Relaxed structures from a DFT study of Ru substituting for Sc at the Σ11 (113)[1-10] symmetric tilt grain boundary in L12 Al3Sc

They can include metastable forms and reference structures, such as a clean host or a free molecule. Learned potentials proposed many of the starting structures, and made any amorphous part.

A slab (Al132RuSc43), relaxed in r2SCAN with the first 24 atoms held:
176
Lattice="11.5587 0 0 -2.8897 9.5839 0 0 0 39.16" pbc="T T F"
Sc -1.445 7.403 18.724
Sc 4.334 7.403 18.724
Al -0.007 2.579 18.839
Al 2.896 2.579 18.839
Al 5.773 2.579 18.839
Al 8.675 2.579 18.839
Al 1.444 7.412 18.81
Al 7.224 7.412 18.81
Al 4.334 4.71 20.189
Al 10.114 4.71 20.189
Sc 1.444 4.84 20.193
Sc 7.224 4.84 20.193
Al 0.034 9.574 20.193
Al 2.855 9.574 20.193
Al 5.814 9.574 20.193
Al 8.635 9.574 20.193
Al -0.008 2.581 21.546
Al 2.897 2.581 21.546
Al 5.772 2.581 21.546
Al 8.677 2.581 21.546
Al 1.444 7.412 21.581
Al 7.224 7.412 21.581
Sc -1.445 7.401 21.663
Sc 4.334 7.401 21.663
Sc 7.267 4.744 6.458
Sc 1.423 4.751 6.469
Al 4.332 4.824 6.492
Al -1.431 5.054 6.531
Al 8.686 0.029 6.575
Al -0.013 0.068 6.578
Al 5.628 0.118 6.639
Al 3.065 0.166 6.643
Sc 10.109 2.296 7.638
Al 0.092 7.042 7.592
Al 2.873 6.955 7.629
Al 5.77 6.957 7.59
Al 8.623 7.037 7.562
Al 1.553 2.171 7.691
Al 7.11 2.165 7.689
Ru 4.331 2.111 8.228
Al 2.945 4.306 8.893
Al 5.735 4.303 8.886
Al 0.023 4.375 8.931
Al 8.643 4.371 8.928
Sc -1.443 9.124 8.988
Sc 4.337 9.097 8.978
Al 1.453 9.166 9.024
Al 7.221 9.18 8.983
Al 0.015 1.771 10.146
Al 8.644 1.768 10.141
Al -1.443 6.519 10.117
Al 4.336 6.488 10.099
Al 2.88 1.743 10.224
Al 5.797 1.743 10.22
Sc 1.458 6.517 10.211
Sc 7.214 6.524 10.183
Al 1.45 3.921 11.419
Sc 4.338 3.929 11.438
Al 7.22 3.924 11.412
Sc 10.112 3.933 11.404
Al -0.004 8.703 11.437
Al 2.897 8.702 11.436
Al 5.778 8.707 11.419
Al 8.674 8.707 11.419
Al 10.113 1.32 12.646
Al 8.674 6.107 12.648
Sc 1.439 1.318 12.655
Al 4.336 1.305 12.669
Sc 7.23 1.319 12.657
Al -0.004 6.098 12.656
Al 2.896 6.094 12.663
Al 5.777 6.102 12.654
Al -0.004 3.493 13.891
Al 2.892 3.494 13.902
Al 5.78 3.498 13.899
Al 8.671 3.497 13.888
Al -1.447 8.284 13.893
Sc 1.445 8.282 13.89
Al 4.338 8.286 13.896
Sc 7.225 8.29 13.878
Al 0 0.883 15.123
Al 2.884 0.88 15.126
Al 5.786 0.881 15.126
Al 8.667 0.882 15.124
Al 1.445 5.668 15.139
Al 7.225 5.673 15.136
Sc -1.445 5.666 15.154
Sc 4.336 5.667 15.159
Al 0.001 7.849 16.344
Al 2.889 7.85 16.344
Al 5.782 7.853 16.341
Al 8.666 7.852 16.341
Sc 1.444 3.053 16.358
Al 4.335 3.054 16.388
Sc 7.224 3.055 16.357
Al 10.114 3.053 16.383
Sc 4.334 0.417 17.576
Sc 10.113 0.419 17.579
Al 1.444 0.47 17.636
Al 7.225 0.471 17.635
Al 0.009 5.197 17.638
Al 2.88 5.197 17.641
Al 5.79 5.198 17.64
Al 8.66 5.197 17.639
Al 0.01 5.197 22.746
Al 2.88 5.197 22.745
Al 5.789 5.197 22.745
Al 8.659 5.197 22.745
Sc 4.335 0.42 22.807
Sc 10.114 0.419 22.806
Al 1.445 0.47 22.753
Al 7.224 0.47 22.754
Sc 1.445 3.052 24.02
Al 4.335 3.053 24.006
Sc 7.225 3.052 24.02
Al 10.114 3.053 24.006
Al 2.888 7.854 24.05
Al 8.667 7.854 24.05
Al 0.001 7.855 24.05
Al 5.78 7.854 24.05
Sc -1.445 5.668 25.231
Al 1.445 5.674 25.228
Sc 4.335 5.668 25.231
Al 7.224 5.674 25.229
Al 0.004 0.879 25.263
Al 2.886 0.88 25.263
Al 5.783 0.88 25.263
Al 8.665 0.88 25.263
Al 0.005 3.493 26.49
Al 2.885 3.493 26.49
Al 5.784 3.493 26.489
Al 8.665 3.493 26.49
Al -1.444 8.279 26.523
Sc 1.445 8.291 26.511
Al 4.335 8.279 26.522
Sc 7.224 8.291 26.511
Sc 1.445 1.318 27.739
Al 4.334 1.319 27.719
Sc 7.224 1.318 27.739
Al 10.114 1.319 27.719
Al 0.008 6.089 27.718
Al 2.884 6.089 27.717
Al 5.787 6.089 27.718
Al 8.663 6.089 27.717
Sc 4.334 3.908 28.937
Sc 10.114 3.908 28.937
Al 1.445 3.902 29.03
Al 7.224 3.902 29.03
Al 0.012 8.73 29.002
Al 2.877 8.73 29.003
Al 5.792 8.73 29.002
Al 8.656 8.73 29.004
Al 0 1.754 30.218
Al 2.889 1.753 30.219
Al 5.779 1.754 30.218
Al 8.669 1.753 30.219
Al -1.445 6.541 30.157
Sc 1.445 6.509 30.167
Al 4.335 6.541 30.157
Sc 7.224 6.51 30.168
Al -0.025 4.38 31.531
Al 2.914 4.38 31.531
Al 5.755 4.38 31.531
Al 8.694 4.38 31.531
Sc -1.445 9.216 31.492
Sc 4.334 9.216 31.492
Al 1.445 9.075 31.6
Al 7.224 9.075 31.6
Al 1.445 2.37 32.603
Al 7.225 2.37 32.603
Al -0.083 6.944 32.563
Al 2.973 6.943 32.561
Al 5.696 6.944 32.562
Al 8.752 6.943 32.561
Sc 4.334 2.117 32.659
Sc 10.114 2.117 32.66

A slab (Al132RuSc43), relaxed in r2SCAN with the first 24 atoms held:
176
Lattice="11.5587 0 0 -2.8897 9.5839 0 0 0 39.16" pbc="T T F"
Sc -1.445 7.403 18.724
Sc 4.334 7.403 18.724
Al -0.007 2.579 18.839
Al 2.896 2.579 18.839
Al 5.773 2.579 18.839
Al 8.675 2.579 18.839
Al 1.444 7.412 18.81
Al 7.224 7.412 18.81
Al 4.334 4.71 20.189
Al 10.114 4.71 20.189
Sc 1.444 4.84 20.193
Sc 7.224 4.84 20.193
Al 0.034 9.574 20.193
Al 2.855 9.574 20.193
Al 5.814 9.574 20.193
Al 8.635 9.574 20.193
Al -0.008 2.581 21.546
Al 2.897 2.581 21.546
Al 5.772 2.581 21.546
Al 8.677 2.581 21.546
Al 1.444 7.412 21.581
Al 7.224 7.412 21.581
Sc -1.445 7.401 21.663
Sc 4.334 7.401 21.663
Sc 1.446 4.73 6.497
Sc 7.225 4.73 6.497
Al 4.336 4.984 6.55
Al -1.443 4.985 6.55
Al 0.082 9.557 6.59
Al 2.809 9.558 6.59
Al 5.862 9.557 6.591
Al 8.589 9.558 6.589
Al 1.446 2.105 7.559
Al 7.225 2.105 7.559
Al 0.027 6.993 7.623
Al 2.866 6.993 7.622
Al 5.806 6.993 7.623
Al 8.645 6.993 7.622
Sc 4.336 2.246 7.659
Sc 10.115 2.246 7.659
Al 0 4.365 8.936
Al 2.891 4.366 8.938
Al 5.779 4.365 8.936
Al 8.671 4.366 8.938
Sc -1.444 9.123 8.988
Sc 4.336 9.123 8.988
Al 1.446 9.155 8.992
Al 7.225 9.155 8.992
Al 2.878 1.76 10.15
Al 8.658 1.76 10.15
Al -1.444 6.514 10.123
Al 4.335 6.514 10.123
Al 0.013 1.76 10.151
Al 5.792 1.76 10.151
Sc 1.446 6.521 10.216
Sc 7.225 6.521 10.217
Al 1.446 3.929 11.433
Sc 4.336 3.929 11.42
Al 7.225 3.929 11.433
Sc 10.115 3.929 11.42
Al -0.004 8.706 11.429
Al 2.897 8.706 11.429
Al 5.775 8.706 11.429
Al 8.676 8.706 11.428
Sc 1.445 1.319 12.645
Al 4.335 1.314 12.64
Sc 7.225 1.319 12.645
Al 10.115 1.314 12.64
Al -0.005 6.1 12.666
Al 2.897 6.1 12.666
Al 5.774 6.1 12.666
Al 8.676 6.1 12.666
Al -0.003 3.492 13.894
Al 2.894 3.492 13.894
Al 5.776 3.493 13.894
Al 8.673 3.492 13.894
Al -1.444 8.284 13.896
Sc 1.445 8.288 13.885
Al 4.335 8.284 13.896
Sc 7.224 8.289 13.885
Al 0.002 0.884 15.119
Al 2.887 0.883 15.119
Al 5.781 0.884 15.12
Al 8.667 0.883 15.12
Al 1.445 5.67 15.141
Al 7.225 5.67 15.141
Sc -1.444 5.663 15.163
Sc 4.335 5.664 15.163
Al 0.002 7.851 16.342
Al 2.887 7.85 16.342
Al 5.782 7.851 16.343
Al 8.667 7.851 16.342
Sc 1.445 3.053 16.358
Al 4.335 3.053 16.386
Sc 7.224 3.053 16.358
Al 10.114 3.053 16.386
Sc 4.334 0.419 17.575
Sc 10.113 0.419 17.576
Al 1.445 0.47 17.634
Al 7.224 0.471 17.634
Al 0.01 5.196 17.64
Al 2.879 5.197 17.64
Al 5.789 5.197 17.64
Al 8.66 5.197 17.641
Al 0.012 5.199 22.746
Al 2.877 5.199 22.747
Al 5.784 5.195 22.745
Al 8.663 5.197 22.744
Sc 4.334 0.42 22.809
Sc 10.114 0.422 22.808
Al 1.446 0.469 22.755
Al 7.223 0.468 22.754
Sc 7.225 3.05 24.021
Sc 1.444 3.051 24.022
Al 4.333 3.054 24.007
Al 10.116 3.056 24.003
Al 5.777 7.854 24.044
Al 8.671 7.856 24.045
Al 0.004 7.853 24.055
Al 2.885 7.851 24.053
Sc -1.444 5.67 25.233
Al 1.445 5.678 25.236
Sc 4.333 5.67 25.23
Al 7.223 5.67 25.225
Al 0.006 0.873 25.265
Al 2.886 0.88 25.272
Al 5.782 0.878 25.268
Al 8.663 0.872 25.263
Al 0.01 3.492 26.487
Al 2.883 3.495 26.488
Al 5.782 3.497 26.481
Al 8.662 3.494 26.482
Al -1.45 8.267 26.541
Sc 1.445 8.289 26.54
Al 4.339 8.269 26.538
Sc 7.223 8.29 26.482
Sc 1.437 1.311 27.747
Al 4.333 1.322 27.712
Sc 7.231 1.318 27.732
Al 10.111 1.285 27.737
Al -0.015 6.105 27.738
Al 2.907 6.107 27.738
Al 5.79 6.093 27.698
Al 8.653 6.089 27.698
Sc 4.326 3.908 28.925
Sc 10.125 3.893 28.914
Al 1.446 3.924 29.023
Al 7.227 3.928 28.978
Al 8.615 8.646 29.034
Al -0.016 8.721 29.023
Al 2.911 8.727 29.023
Al 5.822 8.654 29.033
Ru 7.217 6.348 29.796
Al -1.568 6.554 30.142
Al 4.463 6.569 30.149
Al -0.016 1.753 30.206
Al 2.899 1.759 30.211
Al 5.792 1.787 30.198
Al 8.662 1.78 30.195
Sc 1.45 6.531 30.199
Al 5.816 4.497 31.439
Al 8.643 4.486 31.416
Al 7.216 9.071 31.442
Al -0.045 4.425 31.498
Al 2.936 4.425 31.512
Sc -1.431 9.27 31.528
Sc 4.311 9.304 31.537
Al 1.443 9.072 31.644
Al -0.259 6.896 32.527
Al 3.139 6.919 32.527
Al 5.89 7.003 32.486
Al 8.534 6.981 32.46
Sc 4.356 2.179 32.62
Sc 10.097 2.195 32.608
Al 1.441 2.401 32.58
Al 7.233 2.486 32.554
